Task: estimate the PBE0 result for Si on Al's site next to interstitial H in rhombohedral LaAlO3 in R-3c (remark: Si_Al–H_i(+2) is lower with its parts further apart).
Answer: pair binding energy (positive means attraction) for Si<sub>Al</sub><sup>+1</sup> + H<sub>i</sub><sup>+1</sup> → (Si<sub>Al</sub>–H<sub>i</sub>)<sup>+2</sup> -0.26 eV

Q: What does r2SCAN give for a defect pair of a La atom occupying a Hf lattice site and an Al atom occupying a Si lattice site in zircon-type hafnium(IV) silicate (remark: Al_Si–La_Hf can rearrange into a lower defect)?
A: The pair binding energy (positive means attraction) for Al<sub>Si</sub><sup>0</sup> + La<sub>Hf</sub><sup>0</sup> → (Al<sub>Si</sub>–La<sub>Hf</sub>)<sup>0</sup> is -0.02 eV.

Q: What does r2SCAN give for a defect pair of Sn at a substitutional site and In at a substitutional site in Si (elemental silicon)?
A: The pair binding energy (positive means attraction) for In<sub>Si</sub><sup>-1</sup> + Sn<sub>Si</sub><sup>0</sup> → (In<sub>Si</sub>–Sn<sub>Si</sub>)<sup>-1</sup> is -0.12 eV.

Q: What does HSE06 give for Ba on Hf's site next to C on O's site in monoclinic HfO2 in P21/c?
A: The pair binding energy (positive means attraction) for Ba<sub>Hf</sub><sup>-2</sup> + C<sub>O</sub><sup>+3</sup> → (Ba<sub>Hf</sub>–C<sub>O</sub>)<sup>+1</sup> is 2.98 eV.

Q: What does HSE06 give for a defect pair of a C atom occupying an O lattice site and an Al atom occupying a Si lattice site in α-quartz silicon(IV) oxide (remark: Al_Si–C_O(-3) is lower with its parts further apart; Al_Si–C_O(-3) may not be converged)?
A: The pair binding energy (positive means attraction) for Fermi level at the conduction band minimum is -2.17 eV.

Q: What does HSE06 give for a defect pair of an Y atom occupying a Ge lattice site and a P atom occupying a Ge lattice site in α-quartz germanium(IV) oxide (remark: Y_Ge can rearrange into a lower defect)?
A: The pair binding energy (positive means attraction) for Fermi level in the middle of the gap is 1.35 eV.

Q: What does HSE06 give for a defect pair of an O vacancy and a Zr atom occupying a Ga lattice site in monoclinic gallium sesquioxide (remark: Zr_Ga–v_O(+3) is lower with its parts further apart)?
A: The pair binding energy (positive means attraction) for Zr<sub>Ga</sub><sup>+1</sup> + V<sub>O</sub><sup>+2</sup> → (Zr<sub>Ga</sub>–V<sub>O</sub>)<sup>+3</sup> is -1.05 eV.

Task: estimate the HSE06 result for a defect pair of an Y atom occupying a Sn lattice site and an Y atom occupying a Sn lattice site in alpha-tin(II) oxide in P4/nmm.
Answer: pair binding energy (positive means attraction) for Fermi level at the conduction band minimum 0.78 eV and pair binding energy (positive means attraction) for neutral pair from neutral constituents 0.78 eV

Q: What does HSE06 give for a defect pair of a Si atom occupying a Zr lattice site and a Si atom occupying a Zr lattice site in monoclinic zirconium(IV) oxide in P2<sub>1</sub>/c (remark: some electrons of Si_Zr–Si_Zr(-2) may be the host's own; some electrons of Si_Zr(-2) may be the host's own; a level of Si_Zr–Si_Zr may be missing)?
A: The pair binding energy (positive means attraction) for Fermi level at the conduction band minimum is 0.10 eV.

Q: What does PBE0 give for C on N's site next to O on N's site in Si2N2O in Cmc21?
A: The pair binding energy (positive means attraction) for C<sub>N</sub><sup>0</sup> + O<sub>N</sub><sup>+1</sup> → (C<sub>N</sub>–O<sub>N</sub>)<sup>+1</sup> is 0.11 eV and the pair binding energy (positive means attraction) for C<sub>N</sub><sup>-1</sup> + O<sub>N</sub><sup>-1</sup> → (C<sub>N</sub>–O<sub>N</sub>)<sup>-2</sup> is -0.34 eV.

Q: What does r2SCAN give for Nb on Mo's site next to interstitial H in 2H-MoS2 in P63/mmc?
A: The pair binding energy (positive means attraction) for Nb<sub>Mo</sub><sup>-1</sup> + H<sub>i</sub><sup>+1</sup> → (Nb<sub>Mo</sub>–H<sub>i</sub>)<sup>0</sup> is 0.58 eV.

Q: What does HSE06 give for a defect pair of a N vacancy and a C atom occupying a N lattice site in hexagonal boron nitride (remark: C_N–v_N(0) is lower with its parts further apart)?
A: The pair binding energy (positive means attraction) for C<sub>N</sub><sup>-1</sup> + V<sub>N</sub><sup>+1</sup> → (C<sub>N</sub>–V<sub>N</sub>)<sup>0</sup> is 1.55 eV.

Task: estimate the r2SCAN result for a defect pair of a F atom occupying an O lattice site and a F atom occupying an O lattice site in zircon-type ZrSiO<sub>4</sub> (remark: the host may rearrange around F_O(-1)).
Answer: pair binding energy (positive means attraction) for F<sub>O</sub><sup>-1</sup> + F<sub>O</sub><sup>-1</sup> → (F<sub>O</sub>–F<sub>O</sub>)<sup>-2</sup> -0.28 eV

Task: estimate the r2SCAN result for a defect pair of an O vacancy and a Hf atom occupying an Al lattice site in θ-aluminum(III) oxide.
Answer: pair binding energy (positive means attraction) for Hf<sub>Al</sub><sup>+1</sup> + V<sub>O</sub><sup>0</sup> → (Hf<sub>Al</sub>–V<sub>O</sub>)<sup>+1</sup> 0.03 eV, pair binding energy (positive means attraction) for Hf<sub>Al</sub><sup>0</sup> + V<sub>O</sub><sup>0</sup> → (Hf<sub>Al</sub>–V<sub>O</sub>)<sup>0</sup> 1.18 eV and pair binding energy (positive means attraction) for Hf<sub>Al</sub><sup>-1</sup> + V<sub>O</sub><sup>0</sup> → (Hf<sub>Al</sub>–V<sub>O</sub>)<sup>-1</sup> 1.32 eV

Q: What does HSE06 give for a defect pair of a C atom occupying an As lattice site and a Be atom occupying a B lattice site in cubic boron monoarsenide in F-43m?
A: The pair binding energy (positive means attraction) for Fermi level at the valence band maximum is 0.46 eV and the pair binding energy (positive means attraction) for neutral pair from neutral constituents is 0.46 eV.

Q: What does r2SCAN give for a defect pair of P at a substitutional site and P at a substitutional site in diamond (carbon) (remark: P_C–P_C(0) is lower with its parts further apart)?
A: The pair binding energy (positive means attraction) for P<sub>C</sub><sup>0</sup> + P<sub>C</sub><sup>0</sup> → (P<sub>C</sub>–P<sub>C</sub>)<sup>0</sup> is -0.40 eV.